Calculated properties

zinc tungsten oxide (ZnWO4) (P21/c), (010) face, 7.0 Å slab by HISS => ionization potential 9.09 eV
Ca2B2SiO7 (P-421m), (100) face, 10.6 Å slab by optB88-vdW => ionization potential 6.25 eV
P2WO8, Si(P) in a sheet, 1-in-6 replacement by HSE06 (remark: doubtful) => ionization potential 10.99 eV
PdAgO2 (C2/m), (100) face, 5.7 Å slab by MS0 => ionization potential 4.38 eV
Pb2ZnO2Cl2 (C2/m), isolated sheet, 2L by HSE06 => ionization potential 6.29 eV
Cs2Sb (Pnma), (110) face, 8.8 Å slab by r2SCAN+D3(BJ)-ATM => ionization potential 1.41 eV
orthorhombic perovskite zinc metagermanate, (001) face, 10.0 Å slab by LDA => ionization potential 7.16 eV
CaMgGe (P4/nmm), (001) face, 14.6 Å slab by r2SCAN => ionization potential 2.14 eV
CdGeBr4 (C2/m), sheet, 1 layer by r2SCAN+rVV10 => ionization potential 6.67 eV
Ag2CdSiSeTe3 (Cm), (010) surface, 13.1 Å film by PBEsol => ionization potential 5.23 eV
ZrS2I2 (C2/m), isolated sheet, 4L by r2SCAN+D3(BJ)-ATM => ionization potential 6.25 eV
ordered Mg0.4Cd0.6S0.8Te0.2 (R3m), (11-20) face, 8.3 Å slab by optB88-vdW => ionization potential 5.71 eV